Computed values

Formula & Case & Method & Remark & Built-in voltage (Φ$_{Bn}$,top − Φ$_{Bn}$,bottom)/q at D = 0 [V] \\
\hline
short-circuited Mo(110)/Hf$_{0.5}$Zr$_{0.5}$O$_2$(001)/Mo(110) capacitor with a polar Pca2_1 film & 8 cation planes thick, ordered alloy, bcc Mo strained to fit the film, abrupt single-domain model, polarization counted from cubic fluorite, with Zn in place of all the outermost cations and 1 O removed for each outermost cation at its top interface & RPBE on r2SCAN+rVV10 geometries & not checked against measurements; such voltages were far off in lab checks, mostly with the wrong sign & 0.58 \\